DFT results

Task: estimate the DFT (PBE) result for ZrLi2N2 (space group P-3m1, #164) (uniaxially strained by +1.5% along [11-20]).
Answer: computed bandgap energy 1.75 eV

Task: estimate the mBJ result for beta-Si3N4 (space group P63/m) (-0.8% biaxial strain in the (0001) plane).
Answer: computed bandgap energy 5.66 eV
As measured, unstrained Si3N4 (amorphous) has a band gap of 5.0 eV (approximate value).

Q: What does DFT-LDA give for orthorhombic perovskite TiBaO3 (ε_biax = +1.5% in the (001) plane, all other strains zero)?
A: The orientationally averaged electronic relative permittivity εr,∞ is 5.518 and the directionally averaged long-wavelength refractive index is 2.349.
In experiments on unstrained TiBaO3 (P4mm), the electronic permittivity is 5.4. In experiments on unstrained TiBaO3 (orthorhombic, Amm2), the refractive index is 2.395 (at 589 nm, least principal value).

Task: estimate the DFT (PBEsol) result for Fe2CaP2 (space group I4/mmm, #139).
Answer: heat of formation -0.96 eV per atom

Task: estimate the DFT-LDA result for Ti3HfO8 (space group P2, #3) (uniaxially strained by +2% along [001]).
Answer: computed Eg (direct) 2.563 eV

Q: What does DFT (PBEsol) give for GeSi2 (space group C2/m, #12) (+3.6% uniaxial deformation along [100], cell otherwise fixed) (remark: without LO-TO splitting)?
A: The highest Γ-point phonon frequency is 470 cm⁻¹.

Task: estimate the HSEsol result for NbVSe4 (space group P21/c, #14) (ferromagnetic (001) planes stacked antiferromagnetically).
Answer: computed bandgap energy 0.00 eV

Q: What does DFT (PBEsol) give for AlAuGe2O6 (space group Pmm2, #25) (P = 5 GPa)?
A: The a-axis length is 3.268 Å, the b is 9.000 Å, the unit-cell parameter c is 3.605 Å, the mass per unit volume is 7.285 g/cm3, the average nearest-neighbor distance ⟨dNN⟩ is 1.881 Å and the mean distance d_avg of the 5 nearest atoms from the Ge site is 1.881 Å.

Q: What does DFT (PBEsol) give for K (space group Fm-3m, #225)?
A: The elastic stiffness c44 is 2.83 GPa.

Q: What does MACE-MPA-0 (machine-learned potential) give for Zn6CdO7 (space group Imm2, #44) (+2.4% (010) biaxial strain)?
A: The mean atomic volume is 13.3 Å³/atom.

Q: What does SevenNet-l3i5 (machine-learned potential) give for TiSc3O6 (space group P-62m, #189)?
A: The heat of formation is -3.23 eV per atom.

Q: What does DFT (PBEsol) give for CrTa2C2 (space group R-3m, #166)?
A: The computed bandgap energy is 0.00 eV.

Task: estimate the DFT-LDA result for InB2As3 (space group P-6m2, #187).
Answer: density of states within about 0.4 eV of the Fermi energy 0.296 states/eV per atom

Task: estimate the SevenNet-l3i5 (machine-learned potential) result for In3AlO6 (space group Pm, #6).
Answer: mean atomic volume 12.8 Å³/atom

Q: What does HSEsol give for PtCrK4F12 (space group R-3m, #166) (ε_biax = +1.5% in the (0001) plane, all other strains zero)?
A: The net spin moment is 0.11 Bohr magnetons per atom.

Task: estimate the PET-OMAD-S (machine-learned potential) result for Al4P3Sb (space group Amm2).
Answer: mean atomic volume 22.4 Å³/atom

Q: What does PBE0@PBE give for BiNbLi2O6 (space group R3, #146)?
A: The computed Eg (direct) is 3.717 eV.

Q: What does PET-OMAD-S (machine-learned potential) give for Al11Ta2Ti3 (space group P4mm, #99)?
A: The G_Hill is 74.19 GPa, the Young's modulus (Voigt–Reuss–Hill average) is 182.6 GPa, the elastic stiffness c11 is 188.7 GPa, the elastic stiffness c12 is 93.23 GPa, the elastic stiffness c13 is 61.75 GPa and the elastic stiffness c33 is 204.7 GPa.

Task: estimate the PBE+D3(BJ) result for GaBNP (space group P-6m2, #187).
Answer: heat of formation -0.08 eV per atom

Q: What does GLLB-SC give for SrBa2Si6N2O12 (space group P3, #143) (P = 6 GPa)?
A: The CBM effective mass is 0.52 m_0.

Task: estimate the DFT (PBE) result for CrZrCN (space group R3m) (-0.5% biaxial strain in the (0001) plane) (remark: not the ground state).
Answer: net spin moment 0.55 Bohr magnetons per atom

Task: estimate the DFT-LDA result for marcasite-type FeP2 (space group Pnnm, #58).
Answer: mean atomic volume 12.1 Å³/atom

Task: estimate the MACE-MPA-0 (machine-learned potential) result for orthorhombic TaLaO4 (ε_biax = -3.6% in the (001) plane, all other strains zero).
Answer: total energy per atom referenced to zero strain 40.40 meV per atom and ⟨σ∥⟩ (tension positive) -14.07 GPa

Task: estimate the DFT (PBEsol) result for TeN2 (space group P63/mmc) (on the lattice of WN2).
Answer: average nearest-neighbor distance ⟨dNN⟩ 1.550 Å and mean distance d_avg of the 6 nearest atoms from the Te site 2.126 Å